Simulation summary

titanium(II) bromide (P3̄m1, trigonal), (101̄3) surface, Br termination above Br, Ti and Br by r2SCAN+U+rVV10 -> shift of the outer Br atoms toward the vacuum, relative to the slab midplane -0.33 Å
RhAu₂Zn₃ (P4/mmm, tetragonal), (001) surface, half a plane of Zn termination above Au, Zn and Rh by r²SCAN -> shift of the outer Zn atoms toward the vacuum, relative to the slab midplane -0.39 Å
MnTi₂O₄ (I4₁/a, tetragonal), (110) surface, half a plane of Mn termination above O by r2SCAN+U -> shift of the outer Mn atoms toward the vacuum, relative to the slab midplane 0.03 Å
Ba₃As₄ (Fdd2, orthorhombic), (100) surface, As termination above As and 3 Ba by r2SCAN+rVV10 -> shift of the outer As atoms toward the vacuum, relative to the slab midplane -2.22 Å
Fe3Al2Si3 (P-1), (001) surface, ending in Si over Fe by r²SCAN -> shift of the outer Si atoms toward the vacuum, relative to the slab midplane -0.30 Å
1T-lithium vanadium disulfide, (0001) surface, half a plane of Li termination above S by r²SCAN -> shift of the outer Li atoms toward the vacuum, relative to the slab midplane -0.43 Å
YCoGa₅ (P4/mmm, tetragonal), (101) surface, half a plane of Y termination above Ga by r²SCAN -> shift of the outer Y atoms toward the vacuum, relative to the slab midplane -0.07 Å
BaLu₂O₄ (Pnma, orthorhombic), (100) surface, half a plane of Ba termination above O by r²SCAN -> shift of the outer Ba atoms toward the vacuum, relative to the slab midplane -0.07 Å